Relaxed structures from a DFT study of Mn on Al's site in GaAlAs2 (P-4m2)

They can include metastable forms and reference structures, such as a clean host or a free molecule. Learned potentials proposed many of the starting structures, and made any amorphous part.

A periodic cell (Al11As24Ga12Mn, charge +4), relaxed in r2SCAN:
48
Lattice="-4.0142 -8.0284 -5.6691 4.0142 -8.0284 5.6691 -8.0284 4.0142 5.6691" pbc="T T T"
Al -6.053 -6.018 -2.779
Mn -2.03 -5.993 -2.823
As -2.03 -7.857 -1.504
As -1.983 -4.102 -1.5
As -2.001 -12.036 -1.397
As -6.04 -8.04 -1.414
As -6.036 -3.986 -1.413
Ga -4.058 -8.014 0.011
Ga -8.053 -4.069 -0.037
Ga -4.041 -4.039 -0.011
As -3.988 -10.025 1.39
As -0.011 -10.002 1.435
As -8.038 -6.024 1.429
As -4.01 -6.01 1.426
As -0.011 -6.006 1.449
As -4.039 -2.023 1.387
As -0.02 -2.007 1.44
As -8.219 -2.023 1.532
As 0.128 -14.053 1.557
Al -5.987 -10.024 2.801
Al -2.016 -10.02 2.83
Al -10.034 -6.031 2.817
Al -6.027 -6.03 2.811
Al -2.026 -6.043 2.842
Al -6.028 -2.03 2.843
Al -2.047 -2.022 2.828
As -6.023 -12.022 4.22
As -6.02 -8.029 4.234
As -6.008 -4.031 4.247
As -6.009 -0.009 4.222
As -2.022 -8.046 4.285
As 2 -8.027 4.284
As -2 -4.02 4.256
Ga -4.036 -7.993 5.649
Ga -7.997 3.973 5.632
Ga -7.985 -7.967 5.653
Ga -0.007 -8.028 5.681
Ga -7.979 -3.993 5.66
Ga -3.995 -4.02 5.652
Ga 0.006 -4.017 5.661
Ga -7.992 -0.02 5.66
Ga -4.036 -0.027 5.673
As -3.989 -6.025 7.102
As 0.036 -6.016 7.076
As -4 -2.018 7.109
Al -6.002 -5.998 8.474
Al -1.971 -6.024 8.493
Al -5.998 -2.019 8.505

A periodic cell (Al11As24Ga12Mn, charge +4, atomic moments summing to 2.5 μB), relaxed in r2SCAN:
48
Lattice="-4.0142 -8.0284 -5.6691 4.0142 -8.0284 5.6691 -8.0284 4.0142 5.6691" pbc="T T T"
Al -6.011 -6.018 -2.801
Mn -2.001 -6.007 -2.814
As -1.985 -12.044 -1.382
As -6.035 -8.04 -1.421
As -2.038 -8.018 -1.426
As -6.041 -3.997 -1.402
As -2.014 -4.015 -1.408
Ga -4.06 -8.011 -0.004
Ga -8.064 -4.043 -0.015
Ga -4.05 -4.019 -0.006
As 0.043 -14.066 1.436
As -4.012 -10.016 1.422
As -0.008 -10.001 1.43
As -8.037 -6.031 1.415
As -4.013 -6.01 1.429
As -0.002 -6.019 1.448
As -8.074 -1.996 1.409
As -4.044 -2.015 1.424
As -0.015 -2.025 1.426
Al -6.028 -10.042 2.802
Al -2.014 -10.027 2.826
Al -10.033 -6.043 2.807
Al -6.03 -6.019 2.806
Al -2.009 -6.026 2.825
Al -6.047 -2.01 2.846
Al -2.023 -2.019 2.812
As -6.026 -12.037 4.241
As -6.015 -8.014 4.246
As -6.03 0.001 4.247
As -1.998 -8.022 4.282
As 2.013 -8.029 4.278
As -6.019 -4.014 4.262
As -2.001 -4.003 4.272
Ga -4.021 -7.997 5.648
Ga -8.01 -3.987 5.65
Ga -4.022 -0.011 5.643
Ga -8.003 3.964 5.647
Ga -7.982 -7.999 5.666
Ga 0.017 -8.031 5.671
Ga -4 -4.025 5.655
Ga 0.014 -4.026 5.653
Ga -8.001 -0.025 5.66
As -4.001 -6.011 7.102
As 0.028 -6.018 7.098
As -4.026 -1.996 7.096
Al -6.008 -6.005 8.477
Al -1.982 -6.023 8.49
Al -6.012 -2.016 8.507

A periodic cell (Al11As24Ga12Mn, atomic moments summing to 3.8 μB), relaxed in r2SCAN:
48
Lattice="-4.0142 -8.0284 -5.6691 4.0142 -8.0284 5.6691 -8.0284 4.0142 5.6691" pbc="T T T"
Al -6.023 -6.024 -2.861
Mn -2.003 -6.016 -2.829
As -2.018 -12.028 -1.432
As -6.024 -8.017 -1.42
As -2.009 -8.015 -1.371
As -6.012 -4.021 -1.435
As -2.009 -4.016 -1.369
Ga -0.013 -12.058 -0.012
Ga -4.024 -8.033 0.02
Ga 0.006 -8.033 0.014
Ga -8.013 -4.006 -0.018
Ga -4.022 -4.004 0.017
Ga 0.01 -4.005 0.014
As -0.013 -14.049 1.417
As -0.002 -10.056 1.418
As -4.018 -10.049 1.429
As -8.024 -6.009 1.418
As -4.025 -6.018 1.437
As 0.005 -6.019 1.432
As -8.014 -2.011 1.415
As -4.004 -1.991 1.432
As 0 -1.984 1.427
Al -6.023 -10.037 2.839
Al -2.002 -10.041 2.831
Al -10.029 -5.987 2.823
Al -6.028 -6.017 2.847
Al -2.008 -6.014 2.832
Al -6.023 -2.005 2.82
Al -2.002 -1.998 2.844
As -6.023 -12.049 4.243
As -6.026 -8.031 4.245
As -2 -8.027 4.229
As 2.004 -8.042 4.236
As -6.025 -4.007 4.25
As -2.015 -4.011 4.245
As -6.023 0.003 4.246
Ga -4.002 -8.049 5.65
Ga 0 -8.03 5.661
Ga -4.021 -4.013 5.671
Ga -0.007 -4.013 5.662
Ga -4.016 0.006 5.666
As -4.014 -6.036 7.078
As -0.012 -6.023 7.083
As -4.012 -2.005 7.092
Al -6.019 -6.051 8.484
Al -2.014 -6.025 8.498
Al -6.019 -2.004 8.495
Ga -4.02 -4.002 11.325

A periodic cell (Al11As24Ga12Mn, charge -2, atomic moments summing to 3.9 μB), relaxed in r2SCAN:
48
Lattice="-4.0142 -8.0284 -5.6691 4.0142 -8.0284 5.6691 -8.0284 4.0142 5.6691" pbc="T T T"
Al -6.017 -6.022 -2.864
Al -2.008 -10.018 -2.805
Mn -2.038 -6.013 -2.821
As -2.021 -12.049 -1.439
As -6.014 -8.016 -1.418
As -2 -8.037 -1.42
As -5.997 -4.022 -1.445
As -1.993 -3.99 -1.423
Ga -0.007 -16.04 0.007
Ga -0.012 -12.074 0.005
Ga -4.012 -12.046 0.01
Ga -0.021 -8.058 -0.001
Ga -8.025 -8.01 0.006
Ga -3.977 -8.042 0.009
Ga -7.984 -3.981 0.017
Ga -3.974 -3.995 -0.002
Ga -0.021 -3.977 0.002
As -0.033 -14.06 1.408
As 0.005 -10.059 1.43
As -4.025 -10.048 1.442
As -8.039 -6.013 1.436
As -4.021 -6.016 1.429
As -0.001 -6.013 1.401
As -8.046 -2.008 1.444
As -4.019 -1.989 1.438
As 0.003 -1.989 1.445
Al -1.992 -10.051 2.826
Al -6.025 -10.043 2.845
Al -6.021 -6.025 2.834
Al -1.997 -6.014 2.816
Al -6.041 -1.997 2.813
Al -2.004 -1.987 2.839
Al 2.005 -10.047 2.851
As -6.018 -12.047 4.25
As -6.022 -8.03 4.241
As -1.993 -8.025 4.209
As 2.006 -8.023 4.224
As -6.026 -4.01 4.235
As -2.007 -4.01 4.238
As -6.025 0.003 4.246
Ga -3.984 -8.072 5.675
Ga 0.006 -8.028 5.662
Ga -4.021 -4.024 5.671
As -4.028 -6.031 7.087
As -0.027 -6.029 7.094
As -4.015 -2.008 7.086
Al -2.027 -6.016 8.507
Al -6.033 -2.005 8.485

A periodic cell (Al11As24Ga12Mn, charge -4, atomic moments summing to 3.1 μB), relaxed in r2SCAN:
48
Lattice="-4.0142 -8.0284 -5.6691 4.0142 -8.0284 5.6691 -8.0284 4.0142 5.6691" pbc="T T T"
Al -6.008 -6.043 -2.866
Mn -2.064 -6 -2.911
Al -2.017 -9.968 -2.777
As -2.032 -12.03 -1.454
As -1.979 -7.951 -1.452
As -6.01 -8.014 -1.407
As -5.98 -4.049 -1.444
As -1.968 -4.039 -1.429
Ga -4.006 -12.053 0.039
Ga -0.014 -12.077 -0.008
Ga -3.933 -8.061 0.006
Ga -0.03 -8.065 0.008
Ga -8.019 -7.998 0.027
Ga -7.964 -3.98 0.026
Ga -3.937 -3.998 -0.002
Ga -0.02 -3.955 0.038
As -0.066 -14.066 1.362
As -0.017 -10.092 1.425
As -8.055 -6 1.443
As -4.011 -6.019 1.396
As 0.009 -6.018 1.383
As -8.033 -2.001 1.422
As -4.016 -1.989 1.44
As -4.041 -10.069 1.466
As 0 -1.945 1.463
Al -2.002 -10.072 2.842
Al -6.006 -6.013 2.821
Al -1.99 -6.005 2.799
Al 1.99 -6.013 2.819
Al -6.039 -1.984 2.809
Al -2.008 -1.971 2.849
Al -6.025 -10.057 2.878
Al 1.971 -10.086 2.862
As -6.009 -8.016 4.237
As -1.977 -8.018 4.197
As 1.981 -8.037 4.197
As -6.019 -4.003 4.231
As -2.006 -4.008 4.239
As -6.021 -12.069 4.273
As -6.029 0.006 4.255
Ga -3.962 -8.07 5.675
Ga 0.011 -8.03 5.69
Ga 3.982 -8.019 5.668
Ga -4.017 -4.03 5.693
As -4.058 -6.047 7.092
As -0.043 -6.034 7.102
As -4.015 -2.006 7.096
Al -2.042 -6.026 8.504

A periodic cell (Al11As24Ga12Mn, charge -4, atomic moments summing to 3.9 μB), relaxed in r2SCAN with forces of up to 0.13 eV/Å left:
48
Lattice="-4.0142 -8.0284 -5.6691 4.0142 -8.0284 5.6691 -8.0284 4.0142 5.6691" pbc="T T T"
Al -6.027 -6.037 -2.866
Al -2.022 -10.004 -2.807
Mn -2.044 -6.009 -2.85
As -5.98 -4.025 -1.458
As -2.009 -12.042 -1.45
As -6.011 -8.014 -1.405
As -2.002 -8.013 -1.429
As -1.963 -4.009 -1.425
Ga -0.012 -16.037 0.001
Ga 0.005 -12.086 0.023
Ga -3.989 -12.049 0.031
Ga -0.033 -8.062 0.018
Ga -8.015 -8.007 0.041
Ga -3.96 -8.031 0.039
Ga -7.969 -3.979 0.018
Ga -3.94 -3.99 0.017
Ga 0.003 -3.973 0.042
As -0.043 -14.075 1.397
As -0.009 -10.07 1.413
As -4.038 -10.04 1.421
As -8.049 -5.999 1.428
As -4.036 -6.008 1.422
As -0.011 -6.024 1.392
As -8.052 -2.017 1.432
As -4.032 -1.984 1.427
As -0.017 -1.959 1.435
Al -2.006 -10.051 2.815
Al 1.992 -10.066 2.85
Al -6.029 -10.029 2.842
Al -6.03 -6.035 2.842
Al -2.006 -6.015 2.812
Al 1.988 -6.014 2.811
Al -6.049 -1.987 2.819
Al -2.019 -1.975 2.846
As -6.015 -12.047 4.233
As -1.988 -8.028 4.195
As 1.995 -8.03 4.212
As -6.03 -4.012 4.232
As -1.996 -4.009 4.231
As -6 -8.033 4.252
As -6.013 0.006 4.254
Ga -3.948 -8.071 5.707
Ga 0 -8.035 5.676
Ga -4.016 -4.024 5.681
As -4.039 -6.027 7.077
As -0.036 -6.043 7.079
As -4.022 -2.011 7.077
Al -2.033 -6.034 8.502

A periodic cell (Al11As24Ga12Mn, charge -3, atomic moments summing to 3.6 μB), relaxed in r2SCAN with forces of up to 0.15 eV/Å left:
48
Lattice="-4.0142 -8.0284 -5.6691 4.0142 -8.0284 5.6691 -8.0284 4.0142 5.6691" pbc="T T T"
Al -6.012 -6.028 -2.86
Al -2.018 -10.006 -2.804
Mn -2.033 -6.01 -2.848
As -2.026 -12.045 -1.444
As -6.003 -8.018 -1.406
As -1.992 -8.015 -1.43
As -5.99 -4.026 -1.443
As -1.984 -4.009 -1.43
Ga -0.006 -16.036 0.01
Ga -4.011 -12.05 0.021
Ga -0.015 -12.084 0.011
Ga -0.025 -8.06 0.017
Ga -8.02 -8.007 0.015
Ga -3.95 -8.034 0.03
Ga -7.98 -3.98 0.02
Ga -3.956 -3.993 0.009
Ga -0.02 -3.975 0.016
As -0.03 -14.064 1.404
As -4.03 -10.052 1.431
As -0.006 -10.076 1.421
As -8.044 -6.01 1.432
As -4.026 -6.006 1.429
As -0.007 -6.013 1.396
As -8.048 -2.006 1.433
As -4.027 -1.987 1.433
As -0.01 -1.975 1.437
Al -2 -10.058 2.823
Al -6.027 -10.044 2.841
Al -6.024 -6.024 2.837
Al -2 -6.011 2.815
Al 1.988 -6.019 2.814
Al -6.048 -1.997 2.817
Al -2.013 -1.98 2.841
Al 1.995 -10.059 2.851
As -6.017 -12.048 4.245
As -6.02 -8.032 4.24
As -1.987 -8.027 4.201
As 2.005 -8.027 4.217
As -6.027 -4.011 4.239
As -2.007 -4.007 4.239
As -6.021 0.005 4.247
Ga -3.974 -8.068 5.679
Ga 0.009 -8.029 5.669
Ga -4.021 -4.026 5.68
As -4.033 -6.032 7.084
As -0.022 -6.032 7.089
As -4.019 -2.007 7.082
Al -2.025 -6.019 8.502

A periodic cell (Al11As24Ga12Mn, charge -1, atomic moments summing to 4.4 μB), relaxed in r2SCAN:
48
Lattice="-4.0142 -8.0284 -5.6691 4.0142 -8.0284 5.6691 -8.0284 4.0142 5.6691" pbc="T T T"
Al -6.018 -6.024 -2.863
Al -2.003 -10.026 -2.809
As -2.022 -12.05 -1.437
As -2.008 -8.059 -1.396
As -6.019 -8.019 -1.419
As -6.004 -4.026 -1.435
As -2.005 -3.979 -1.397
Ga -0.022 -12.061 -0.001
Ga -0.019 -8.053 0.006
Ga -8.03 -8.018 -0.001
Ga -4 -8.046 0.007
Ga -8.002 -4.001 -0.002
Ga -3.995 -3.992 0.004
Ga -0.019 -3.984 0.008
As -0.026 -14.051 1.398
As 0.007 -10.055 1.429
As -4.024 -10.049 1.436
As -8.03 -6.016 1.424
As -4.015 -6.02 1.419
As 0.002 -6.017 1.406
As -7.992 -2.008 1.397
As -4.001 -1.991 1.436
As 0.013 -1.987 1.436
Al -6.027 -10.042 2.85
Al -2 -10.046 2.834
Al -6.02 -6.02 2.835
Al -2 -6.014 2.82
Al 1.997 -6.02 2.825
Mn -10.029 -2.005 2.839
Al -6.021 -1.998 2.82
Al -1.993 -1.994 2.842
Al 2.003 -10.042 2.856
As -6.025 -8.026 4.246
As -1.999 -8.022 4.223
As 1.999 -8.021 4.23
As -6.031 -4.009 4.243
As -2.014 -4.012 4.241
As -6.031 0.004 4.25
As -6.025 -12.049 4.254
Ga -3.997 -8.047 5.663
Ga 0 -8.028 5.665
Ga 3.995 -8.011 5.671
Ga -4.024 -4.016 5.67
Ga -0.006 -4.018 5.669
As -4.025 -6.027 7.084
As -0.02 -6.025 7.09
As -4.014 -2.005 7.091
Al -2.023 -6.02 8.506

A periodic cell (Al11As24Ga12Mn, charge +1, atomic moments summing to 3.1 μB), relaxed in r2SCAN with forces of up to 0.16 eV/Å left:
48
Lattice="-4.0142 -8.0284 -5.6691 4.0142 -8.0284 5.6691 -8.0284 4.0142 5.6691" pbc="T T T"
Ga -4.017 -8.018 -5.659
Al -6.083 -6.013 -2.831
As -1.998 -8.031 -1.456
As -2.009 -4.024 -1.452
As -2.013 -12.048 -1.413
As -6.033 -8.031 -1.444
As -6.047 -3.995 -1.417
Ga -0.004 -12.032 0.006
Ga -4.03 -8.011 -0.027
Ga -8.045 -4.02 0.022
Ga -4.029 -4.031 -0.022
As -4.017 -10.025 1.398
As -0.022 -10.032 1.425
As -8.006 -6.036 1.421
As -4.014 -6.027 1.416
As -0.007 -6.031 1.42
As -3.982 -2.013 1.396
As 0.002 -2.01 1.403
As -0.034 -14.035 1.486
As -7.992 -2.01 1.492
Al -6.014 -10.021 2.835
Al -2.031 -10.019 2.835
Al -10.023 -6.047 2.793
Al -6.01 -6.029 2.848
Al -2.013 -6.023 2.835
Mn -10.034 -2.011 2.807
Al -5.958 -2.021 2.839
Al -1.994 -2.016 2.822
As -2.003 -4.015 4.235
As -6.001 -0.004 4.243
As -6.026 -12.02 4.265
As -6.013 -8.036 4.274
As -2.02 -8.03 4.262
As 1.994 -8.011 4.269
As -5.997 -4.023 4.252
Ga -8.014 -4.01 5.647
Ga -8.011 -0.023 5.644
Ga -4.016 -8.017 5.703
Ga -0.015 -8.02 5.677
Ga -3.994 -4.012 5.669
Ga -0.01 -4.011 5.663
Ga -4.005 -0.016 5.668
As -4.012 -6.008 7.11
As -0.037 -6.011 7.091
As -4.006 -2.013 7.095
Al -6.031 -5.989 8.479
Al -2.017 -6.011 8.528
Al -6.019 -2.005 8.485

A periodic cell (Al23As48Ga24Mn, charge +2, atomic moments summing to 2.5 μB), relaxed in r2SCAN:
96
Lattice="8.0284 0 -11.3381 4.0142 12.0426 -5.6691 8.0284 4.0142 11.3381" pbc="T T T"
As 10.026 8.022 -12.758
As 10.025 12.033 -12.76
As 14.048 12.053 -12.751
Ga 8.039 4.033 -11.352
Ga 12.029 8.041 -11.351
Ga 12.008 12.059 -11.335
As 8.046 2.009 -9.914
As 8.021 6.026 -9.925
As 12.051 6.029 -9.918
As 8.022 10.04 -9.922
As 12.048 10.039 -9.92
As 16.056 14.057 -9.9
Al 6.022 2.003 -8.481
Mn 10.043 1.994 -8.508
Al 10.031 6.021 -8.531
Al 10.022 10.037 -8.512
Al 14.049 10.037 -8.504
Al 14.046 14.044 -8.486
As 6.014 4.019 -7.096
As 10.033 3.988 -7.096
As 6.012 8.03 -7.093
As 10.036 8.017 -7.092
As 14.05 8.03 -7.093
As 6.016 12.046 -7.1
As 10.04 12.041 -7.083
As 14.049 12.036 -7.088
Ga 7.997 4.002 -5.665
Ga 12.067 3.998 -5.666
Ga 8.02 8.029 -5.679
Ga 12.048 8.027 -5.675
Ga 4.026 12.016 -5.676
Ga 8.012 12.023 -5.682
Ga 12.048 12.043 -5.665
Ga 16.047 12.04 -5.664
As 4.015 2.012 -4.258
As 4.01 6.024 -4.25
As 8.036 6.019 -4.253
As 12.035 6.023 -4.254
As 16.053 10.035 -4.252
As 8.03 2.01 -4.238
As 4.004 10.033 -4.243
As 8.033 10.036 -4.244
As 12.044 10.034 -4.25
As 12.031 14.051 -4.25
As 16.047 14.051 -4.25
Al 6.003 2.006 -2.831
Al 6.009 6.024 -2.842
Al 10.04 6.011 -2.828
Al 14.058 6.009 -2.842
Al 6.016 10.028 -2.85
Al 10.046 10.02 -2.833
Al 14.058 10.033 -2.836
Al 18.055 10.041 -2.846
Al 10.036 14.05 -2.816
Al 14.042 14.045 -2.835
Al 18.048 14.041 -2.837
As 2.004 4.012 -1.435
As 6.025 4.013 -1.416
As 10.034 4.013 -1.414
As 14.047 4.019 -1.41
As 6.024 8.028 -1.411
As 10.035 8.021 -1.415
As 14.042 8.017 -1.422
As 10.039 12.035 -1.424
As 14.039 12.04 -1.425
Ga 3.995 4.048 -0.017
Ga 8.028 4.014 0.005
Ga 12.041 4.012 0.007
Ga 8.032 8.021 0.005
Ga 12.047 8.022 0.005
Ga 12.049 12.04 0.006
Ga 8.056 12.056 0.011
Ga 16.045 12.053 -0.01
As 4 2.015 1.411
As 8.04 6.019 1.424
As 12.056 6.022 1.421
As 8.024 10.038 1.416
As 12.036 10.035 1.417
As 12.037 14.059 1.414
Al 6.033 6.029 2.831
Al 10.046 6.02 2.841
Al 10.037 10.041 2.833
Al 14.042 10.038 2.826
Al 10.051 14.043 2.845
Al 14.046 14.043 2.823
As 6.024 4.021 4.245
As 10.033 4.01 4.24
As 10.03 8.032 4.242
As 10.025 12.042 4.253
Ga 8.038 4.022 5.665
Ga 12.026 4.015 5.667
Ga 8.025 8.033 5.664
Ga 12.029 8.035 5.665
Ga 12.034 12.035 5.663
As 8.025 6.028 7.083
Al 10.032 6.02 8.486

A periodic cell (Al23As48Ga24Mn, atomic moments summing to 3.8 μB), relaxed in r2SCAN:
96
Lattice="8.0284 0 -11.3381 4.0142 12.0426 -5.6691 8.0284 4.0142 11.3381" pbc="T T T"
Al 10.049 10.033 -14.177
As 10.038 8.022 -12.762
As 10.038 12.049 -12.777
As 14.092 11.997 -12.766
Ga 12.05 12.075 -11.371
Ga 8.031 8.02 -11.341
Ga 12.04 8.028 -11.343
As 8.011 1.994 -9.93
As 8.032 6.016 -9.915
As 12.029 6.019 -9.904
As 8.032 10.035 -9.924
As 12.058 10.048 -9.938
As 16.058 14.054 -9.931
Mn 10.037 1.999 -8.511
Al 6.025 6.018 -8.505
Al 10.023 6.021 -8.483
Al 6.024 10.035 -8.507
Al 10.041 10.045 -8.522
Al 14.056 10.036 -8.506
Al 14.059 14.048 -8.508
As 6.027 4.01 -7.098
As 10.044 4.016 -7.085
As 6.023 8.028 -7.093
As 10.039 8.042 -7.1
As 14.047 8.028 -7.093
As 6.021 12.037 -7.089
As 10.047 12.044 -7.109
As 14.054 12.042 -7.092
Ga 4.023 4.014 -5.675
Ga 8.038 4.042 -5.682
Ga 12.029 4.037 -5.673
Ga 4.015 8.029 -5.67
Ga 8.029 8.035 -5.676
Ga 12.038 8.034 -5.674
Ga 8.039 12.036 -5.682
Ga 12.045 12.042 -5.675
Ga 16.062 12.04 -5.67
As 4.018 2.008 -4.254
As 8.042 2.026 -4.26
As 4.022 10.038 -4.253
As 8.035 10.033 -4.252
As 4.013 6.02 -4.247
As 8.026 6.031 -4.241
As 12.046 6.039 -4.241
As 12.042 10.043 -4.25
As 16.059 10.036 -4.247
As 12.066 14.05 -4.249
As 16.068 14.05 -4.247
Al 2.011 1.998 -2.837
Al 6.026 2.007 -2.848
Al 2.007 6.01 -2.831
Al 6.014 6.008 -2.832
Al 10.036 6.024 -2.833
Al 14.051 6.02 -2.835
Al 6.027 10.014 -2.844
Al 10.037 10.032 -2.837
Al 14.048 10.033 -2.84
Al 10.063 14.042 -2.831
Al 14.066 14.046 -2.833
As 1.996 4.001 -1.413
As 6.012 3.996 -1.405
As 10.03 4.014 -1.424
As 14.042 4.005 -1.435
As 6.017 8.007 -1.419
As 10.027 8.03 -1.418
As 14.039 8.029 -1.428
As 10.048 12.034 -1.417
As 14.056 12.038 -1.424
Ga 3.989 4.003 0.023
Ga 8.028 4.014 0.004
Ga 12.042 4.012 -0.006
Ga 16.039 4.025 -0.007
Ga 8.023 8.025 -0.001
Ga 12.035 8.031 -0.004
Ga 16.033 8.017 0.004
Ga 8.045 12.033 0.005
Ga 12.05 12.04 -0.002
As 4.059 1.962 1.429
As 8.021 6.024 1.426
As 12.023 6.024 1.412
As 8.042 10.027 1.434
As 12.049 10.038 1.422
As 12.045 14.049 1.422
Al 6.015 6.017 2.835
Al 10.03 6.018 2.831
Al 14.041 6.028 2.802
Al 10.05 10.031 2.841
Al 10.029 14.045 2.823
As 6.018 4.012 4.248
As 10.035 4.013 4.247
As 10.038 8.024 4.249
As 10.04 12.044 4.245
Ga 8.025 4.012 5.666
Ga 12.047 4.013 5.66
Ga 8.029 8.028 5.667
As 8.032 6.023 7.089

A periodic cell (Al23As48Ga24Mn, charge +1, atomic moments summing to 3.1 μB), relaxed in r2SCAN:
96
Lattice="8.0284 0 -11.3381 4.0142 12.0426 -5.6691 8.0284 4.0142 11.3381" pbc="T T T"
As 10.031 8.03 -12.756
As 10.034 12.044 -12.768
As 14.085 12.012 -12.779
Ga 12.044 12.076 -11.367
Ga 12.037 8.03 -11.348
As 8.022 2.043 -9.909
As 8.015 6.042 -9.923
As 12.035 6.018 -9.91
As 12.064 10.047 -9.947
As 8.029 10.051 -9.92
As 16.058 14.055 -9.925
Mn 10.048 2.002 -8.494
Al 10.015 6.04 -8.514
Al 10.044 10.047 -8.534
Al 14.056 10.037 -8.516
As 6.003 4.031 -7.086
As 9.979 4.026 -7.112
As 6.018 8.032 -7.089
As 10.036 8.043 -7.102
As 14.049 8.031 -7.1
As 6.037 12.042 -7.093
As 10.062 12.039 -7.113
As 14.061 12.041 -7.101
Ga 7.995 4.043 -5.663
Ga 12.03 3.995 -5.702
Ga 8.024 8.03 -5.682
Ga 12.042 8.03 -5.686
Ga 4.05 12.045 -5.653
Ga 8.057 12.017 -5.697
Ga 12.058 12.043 -5.682
Ga 16.059 12.042 -5.673
As 8.037 2.025 -4.261
As 12.034 6.018 -4.269
As 8.049 10.03 -4.255
As 12.05 10.037 -4.26
As 12.049 14.049 -4.258
As 16.056 14.055 -4.254
As 4.014 2.015 -4.249
As 4.006 6.026 -4.247
As 8.019 6.034 -4.237
As 4.021 10.039 -4.24
As 16.056 10.04 -4.25
Al 6.02 2.009 -2.844
Al 10.038 2.007 -2.839
Al 6.002 6.015 -2.832
Al 10.037 6.015 -2.844
Al 14.053 6.012 -2.849
Al 6.039 10.008 -2.849
Al 10.051 10.024 -2.842
Al 14.052 10.04 -2.842
Al 18.058 10.042 -2.835
Al 10.05 14.036 -2.834
Al 14.053 14.048 -2.838
Al 18.062 14.047 -2.84
As 1.999 4.014 -1.424
As 6.011 4 -1.408
As 10.036 4.015 -1.425
As 14.066 4.023 -1.41
As 6.02 8.013 -1.416
As 10.036 8.022 -1.425
As 14.039 8.026 -1.432
As 10.053 12.031 -1.424
As 14.051 12.044 -1.425
Ga 3.985 4.01 0.015
Ga 8.028 4.013 -0.003
Ga 12.047 4.018 -0.006
Ga 8.029 8.019 -0.01
Ga 12.038 8.034 -0.007
Ga 16.049 8.059 -0.01
Ga 8.06 12.036 0
Ga 12.057 12.047 0.002
Ga 16.049 12.063 -0.007
As 4.02 1.956 1.41
As 8.037 6.02 1.418
As 12.043 6.029 1.413
As 8.037 10.026 1.414
As 12.042 10.042 1.413
As 12.044 14.06 1.419
Al 6.026 6.025 2.826
Al 10.039 6.023 2.836
Al 14.036 6.037 2.849
Al 10.041 10.039 2.829
Al 14.037 10.044 2.828
Al 10.046 14.05 2.835
Al 14.051 14.048 2.83
As 6.014 4.013 4.233
As 10.033 4.013 4.244
As 10.026 8.034 4.243
As 10.036 12.045 4.245
Ga 8.028 4.018 5.663
Ga 12.036 4.024 5.664
Ga 8.022 8.036 5.664
Ga 12.023 8.036 5.669
Ga 12.038 12.045 5.667
As 8.03 6.028 7.083
Al 10.035 6.021 8.501

A periodic cell (Al23As48Ga24Mn, charge -1, atomic moments summing to 4.4 μB), relaxed in r2SCAN:
96
Lattice="8.0284 0 -11.3381 4.0142 12.0426 -5.6691 8.0284 4.0142 11.3381" pbc="T T T"
Al 10.049 10.04 -14.168
As 10.04 8.029 -12.755
As 10.05 12.049 -12.759
As 14.051 12.006 -12.738
Ga 8.031 8.019 -11.33
Ga 12.047 8.018 -11.326
Ga 8.041 12.042 -11.343
Ga 12.07 12.021 -11.334
As 7.995 2.007 -9.938
As 8.036 6.012 -9.912
As 12.034 6.009 -9.914
As 8.026 10.036 -9.917
As 12.039 10.02 -9.902
As 16.052 14.043 -9.931
Mn 10.036 2 -8.503
Al 6.031 6.019 -8.499
Al 10.036 6.021 -8.476
Al 6.021 10.044 -8.498
Al 10.036 10.035 -8.503
Al 14.053 10.027 -8.5
As 6.036 4.01 -7.09
As 10.038 4.045 -7.072
As 6.024 8.032 -7.088
As 10.031 8.044 -7.086
As 14.046 8.024 -7.082
As 6.023 12.045 -7.08
As 10.047 12.042 -7.109
As 14.056 12.043 -7.095
Ga 4.032 4.01 -5.669
Ga 8.058 4.035 -5.667
Ga 12.021 4.031 -5.67
Ga 4.016 8.039 -5.662
Ga 8.031 8.042 -5.659
Ga 12.034 8.028 -5.662
Ga 16.059 12.041 -5.669
Ga 8.051 12.069 -5.67
Ga 12.044 12.053 -5.679
As 8.034 2.007 -4.26
As 12.036 10.047 -4.255
As 16.074 14.056 -4.252
As 4.02 2.004 -4.244
As 4.014 6.022 -4.249
As 8.025 6.037 -4.237
As 12.05 6.029 -4.232
As 4.023 10.045 -4.245
As 16.059 10.034 -4.244
As 8.023 10.051 -4.246
As 12.066 14.05 -4.242
Al 2.014 2.007 -2.824
Al 6.037 2.008 -2.842
Al 10.036 2.008 -2.845
Al 2.011 6.016 -2.826
Al 6.024 6.021 -2.836
Al 10.036 6.031 -2.832
Al 14.051 6.03 -2.825
Al 6.024 10.035 -2.808
Al 10.028 10.046 -2.836
Al 14.041 10.047 -2.843
Al 14.07 14.05 -2.836
As 2.007 4.015 -1.411
As 6.031 4.018 -1.438
As 10.034 4.016 -1.428
As 14.041 4.003 -1.441
As 6.017 8.012 -1.419
As 10.027 8.037 -1.418
As 14.041 8.048 -1.432
As 10.026 12.049 -1.42
As 14.051 12.046 -1.417
Ga 4.035 3.992 0
Ga 8.027 4.009 -0.004
Ga 12.042 4.023 -0.009
Ga 16.036 4.035 -0.001
Ga 8.019 8.023 0.006
Ga 12.037 8.029 -0.003
Ga 16.037 8.009 0.003
Ga 8.004 12.016 0.002
Ga 12.032 12.04 -0.004
As 4.049 2.009 1.402
As 8.018 6.013 1.424
As 12.021 6.023 1.425
As 8.042 10.021 1.442
As 12.048 10.033 1.425
As 12.044 14.051 1.419
Al 6.023 2.007 2.81
Al 6.009 6.016 2.837
Al 10.022 6.02 2.837
Al 14.05 6.022 2.81
Al 10.046 10.028 2.847
Al 10.024 14.044 2.818
As 6.012 4.009 4.247
As 10.039 12.044 4.248
As 10.039 4.013 4.25
As 10.043 8.023 4.259
Ga 8.02 4.018 5.663
Ga 8.028 8.024 5.674
As 8.032 6.019 7.099
